| Compound | Case | Method | Remark | Migration energy of the P–vacancy pair on Ru sites along [2-1-10] [eV] | Migration energy of the P–vacancy pair on Ru sites along [01-10] [eV] | Migration energy of the P interstitial or interstitialcy along [2-1-10] [eV] | Migration energy of the P interstitial or interstitialcy along [01-10] [eV] |
|---|---|---|---|---|---|---|---|
| P diffusion along the coincidence interface of Ru(0001) with O-terminated α-quartz SiO2(0001) | 13:4 lattice match, 13.9° rotation, strains of -0.9% and -0.9% in SiO<sub>2</sub> | RPBE | the same calculation in r2SCAN missed its lab check; an idealized interface | 2.33 | 2.33 | 2.61 | 2.61 |